Simulation summary

Crystal; System; Theory; Remark; Result
a-InGaZnO (In:Ga:Zn = 2:1:3); "Zn atom (bonded to 4 O and 1 H; to 4 O without the defect; 1.66 Å from the defect) at interstitial H (charge -1; as H on metal; nearest metals Zn at 1.6 Å, Zn at 1.7 Å, Zn at 2.8 Å, Zn at 2.8 Å and Ga at 3.0 Å)"; HSE06 on r²SCAN geometries; "such values missed their lab check; a learned potential made the glass; usually not the lowest form at this charge"; QCC C_Q for Zn-67 17.4 MHz
S diffusion along the Σ11 (332)[1-10] symmetric tilt grain boundary in fcc Cu; -; RPBE; the same calculation in r2SCAN missed its lab check; "[1-10] diffusion activation energy, migration plus any defect formation 0.53 eV; [11-3] diffusion activation energy, migration plus any defect formation 1.12 eV; change in diffusion activation energy from bulk to boundary (direction of lowest activation energy) -0.75 eV; activation energy in the easiest direction minus the bulk value, plus the segregation energy -1.33 eV"